First-principles data

compound & space group & case & theory & remark & result \\
\hline
NiRhSi4 & P4/mmm & - & LDA (VWN) & doubtful & density of states within about 0.4 eV of the Fermi level 0.241 states/eV per atom \\
WMo2O8 & P-3m1 & -1.5% biaxial strain in the (0001) plane & BEEF-vdW & - & density of states within about 0.4 eV of the Fermi level 0.269 states/eV per atom \\
SrCaAg2Cu2Si4 & C222 & - & DFT-LDA & - & density of states within about 0.4 eV of the Fermi level 0.324 states/eV per atom \\
TaPt3 & Fmmm & - & WC & - & density of states within about 0.4 eV of the Fermi level 0.447 states/eV per atom \\
AlB2P3 & P3m1 & pressurized to 10 GPa & DFT-LDA & - & density of states within about 0.4 eV of the Fermi level 0.178 states/eV per atom \\
In3N2P & P3m1 & +3% strain applied along the [11-20] axis & r²SCAN & - & density of states within about 0.4 eV of the Fermi level 0.063 states/eV per atom; energy relative to the unstrained cell 5.575 meV/atom; uniaxial stress, positive in tension 3.267 GPa \\
Sr9Te2Se & C2/m & - & BEEF-vdW & - & density of states within about 0.4 eV of the Fermi level 0.927 states/eV per atom \\
vanadium(II) sulfide & P-6m2 & - & r²SCAN & - & density of states within about 0.4 eV of the Fermi level 0.689 states/eV per atom; shear modulus (Hill average) 129.1 GPa; Young's modulus (Hill average) 311.8 GPa; elastic constant C11 318.8 GPa; elastic constant C12 89.28 GPa; elastic constant C13 89.07 GPa \\
NbCuNi6 & Cmmm & - & MS0 & - & density of states within about 0.4 eV of the Fermi level 1.174 states/eV per atom; energy of mixing from NbNi3 and CuNi3 in the I4/mmm structure 89.09 meV/atom \\
TiCrN & P4/nmm & - & r2SCAN+rVV10 & - & density of states within about 0.4 eV of the Fermi level 0.515 states/eV per atom \\
MoPb2 & I4/mcm & - & HSE & - & density of states within about 0.4 eV of the Fermi level 0.344 states/eV per atom; shear modulus (Hill average) 76.42 GPa; Young's modulus (Hill average) 186.5 GPa; elastic constant C11 208.2 GPa; elastic constant C12 44.69 GPa; elastic constant C13 65.03 GPa \\
K2AuBr4 & P4/mmm & - & r²SCAN & doubtful: a missing or small moment may come from starting with too little spin, or none & density of states within about 0.4 eV of the Fermi level 0.306 states/eV per atom \\
Ni9InSb2 & P-3m1 & - & PBEsol+SOC & - & density of states within about 0.4 eV of the Fermi level 0.678 states/eV per atom \\
Ca4Ag3AuAs4 & Imm2 & - & r²SCAN & - & density of states within about 0.4 eV of the Fermi level 0.039 states/eV per atom \\
Sc2RuIr & Cmmm & - & r²SCAN & - & density of states within about 0.4 eV of the Fermi level 0.468 states/eV per atom \\
MgY3Si2 & P4/mmm & - & r2SCAN+D3(BJ)-ATM & - & density of states within about 0.4 eV of the Fermi level 0.769 states/eV per atom \\
Nb2TiSnS8 & P-1 & - & HSE06+D3(BJ) & - & density of states within about 0.4 eV of the Fermi level 0.342 states/eV per atom; highest zone-centre vibration of the computed cell 372.4 cm⁻¹ \\
Co2ZnPb & Immm & - & vdW-DF & - & density of states within about 0.4 eV of the Fermi level 0.833 states/eV per atom; spin polarisation near the Fermi level -2.94 %; largest spin moment on one atom 0.388 μB \\
SrCa3Ag6Ge2 & R3m & - & GGA-PBEsol & doubtful: it relaxed to a cell whose proportions differ from the given one's by over 8% & density of states within about 0.4 eV of the Fermi level 0.524 states/eV per atom \\
Fe2CoPd & C2/m & - & GGA-PBEsol & - & density of states within about 0.4 eV of the Fermi level 0.968 states/eV per atom; spin polarisation near the Fermi level -49.08 %; highest zone-centre vibration of the computed cell 310.8 cm⁻¹; largest spin moment on one atom 2.718 μB \\
NaLaVO4 & P4/nmm & - & TASK & not the ground state & density of states within about 0.4 eV of the Fermi level 0.274 states/eV per atom; spin polarisation near the Fermi level 99.98 %; largest spin moment on one atom 1.066 μB \\
BaSr2MgO & P4/mmm & - & vdW-DF & - & density of states within about 0.4 eV of the Fermi level 0.639 states/eV per atom; shear modulus (Hill average) 19.86 GPa; Young's modulus (Hill average) 49.87 GPa; highest zone-centre vibration of the computed cell 215.0 cm⁻¹; Poisson's ratio (Hill average) 0.256; longitudinal speed of sound in a polycrystal 4.076 km/s \\
BaCa2Sr3F6 & C2/m & - & r²SCAN & - & density of states within about 0.4 eV of the Fermi level 0.427 states/eV per atom; highest zone-centre vibration of the computed cell 317.7 cm⁻¹; energy of mixing from BaSrF2 and CaSrF2 in the R-3m structure 14.30 meV/atom \\
MgAuSb & F-43m & - & HSE & doubtful & density of states within about 0.4 eV of the Fermi level 0.119 states/eV per atom \\
Ta2ZnAl & Amm2 & - & AM05 & - & density of states within about 0.4 eV of the Fermi level 0.470 states/eV per atom \\
Au4SnSiBi4 & Pm & - & optB88-vdW & - & density of states within about 0.4 eV of the Fermi level 0.455 states/eV per atom \\
MgCd5Zn4Sn2 & I4/mmm & - & r²SCAN & - & density of states within about 0.4 eV of the Fermi level 0.324 states/eV per atom; highest zone-centre vibration of the computed cell 213.0 cm⁻¹ \\
La5ScIn2N2 & I4/mmm & - & GGA-PBEsol & - & density of states within about 0.4 eV of the Fermi level 0.584 states/eV per atom; shear modulus (Hill average) 46.29 GPa; Young's modulus (Hill average) 115.4 GPa; highest zone-centre vibration of the computed cell 411.6 cm⁻¹; Poisson's ratio (Hill average) 0.246; longitudinal speed of sound in a polycrystal 4.510 km/s \\
Ir7Ru & P-6m2 & - & revTPSS & - & density of states within about 0.4 eV of the Fermi level 1.165 states/eV per atom \\
LiMg3Ge8 & R-3m & - & HISS & - & density of states within about 0.4 eV of the Fermi level 0.108 states/eV per atom \\
VRh & P4/mmm & - & DFT-LDA & - & density of states within about 0.4 eV of the Fermi level 1.127 states/eV per atom \\
TaNb2Hg6In3 & Cmmm & with the lattice vectors of TaNb2Au6In3 & HSE & - & density of states within about 0.4 eV of the Fermi level 0.497 states/eV per atom \\